DFT results

tetragonal BeCdGe2As4 in I-4, Zn_i center / the study of a defect (r2SCAN, against HSE06's band edges) / defect's formation energy in mid-gap, under the growth that favours it 2.42 eV / interstitial's formation energy in mid-gap, from its element 1.96 eV
tetragonal AgCd2AlTe4 in I-42m, Zn_i center / the study of a defect (r2SCAN+rVV10, against HSE06's band edges) / defect's formation energy in mid-gap, under the growth that favours it 2.29 eV / interstitial's formation energy in mid-gap, from its element 1.56 eV
monoclinic Cu2HgGeTeS3 in Cm, Nb_Cu center / the study of a defect (r2SCAN, against HSE06's band edges) / defect's formation energy in mid-gap, under the growth that favours it 2.51 eV
Bi2Al4O9 in Pbam, V on Bi's site / the study of a defect (r2SCAN, against HSE06's band edges) / defect's formation energy in mid-gap, under the growth that favours it 2.12 eV
orthorhombic MgHg2S3 in Imm2, Li_i center / the study of a defect (r2SCAN+rVV10, against HSE06's band edges) / defect's formation energy in mid-gap, under the growth that favours it -0.02 eV / interstitial's formation energy in mid-gap, from its element -2.04 eV
La2O2(O2) in C2/m, interstitial S / the study of a defect (r2SCAN, against HSE06's band edges) / defect's formation energy in mid-gap, under the growth that favours it 9.17 eV / interstitial's formation energy in mid-gap, from its element 2.25 eV
orthorhombic zinc tin nitride in Pna2_1, C_N center / the study of a defect (r2SCAN, against HSE06's band edges) / defect's formation energy in mid-gap, under the growth that favours it 3.15 eV / defect's formation energy in mid-gap on its cheapest site, under the growth that favours it 2.96 eV
monoclinic MgHg2Te3 in Cc, Ag_i center / the study of a defect (r2SCAN+rVV10, against HSE06's band edges) / defect's formation energy in mid-gap, under the growth that favours it 0.43 eV / interstitial's formation energy in mid-gap, from its element 0.43 eV
ilmenite-type MgSnO3 in R-3, Sb on Sn's site / the study of a defect (r2SCAN, against HSE06's band edges, with one trapped carrier's self-interaction removed) / defect's formation energy in mid-gap, under the growth that favours it -0.97 eV
tetragonal MgCdGe2P4 in I-4, C_P center / the study of a defect (r2SCAN, against HSE06's band edges) / defect's formation energy in mid-gap, under the growth that favours it 2.21 eV / defect's formation energy in mid-gap on its cheapest site, under the growth that favours it 2.21 eV
monoclinic ZrO2 in P21/c, Bi on Zr's site / the study of a defect (r2SCAN, against HSE06's band edges) / defect's formation energy in mid-gap, under the growth that favours it 0.77 eV
tetragonal Ag2MgGeO4 in I-4, Ga_i center / the study of a defect (r2SCAN, against HSE06's band edges) / defect's formation energy in mid-gap, under the growth that favours it 4.32 eV / interstitial's formation energy in mid-gap, from its element -0.64 eV
beta-InSe in P63/mmc, Au on In's site / the study of a defect (r2SCAN+rVV10, against HSE06's band edges) / defect's formation energy in mid-gap, under the growth that favours it 1.54 eV
Ti(CO3)2 in P21/c, interstitial H / the study of a defect (r2SCAN+rVV10, against HSE06's band edges, with one trapped carrier's self-interaction removed) / defect's formation energy in mid-gap, under the growth that favours it -0.56 eV
tetragonal silicon disulfide in I-42d, F_S center / the study of a defect (r2SCAN, against HSE06's band edges) / defect's formation energy in mid-gap, under the growth that favours it 1.64 eV
orthorhombic BaCaSi in Pnma, Ag_i center / the study of a defect (r2SCAN, against HSE06's band edges) / defect's formation energy in mid-gap, under the growth that favours it 0.89 eV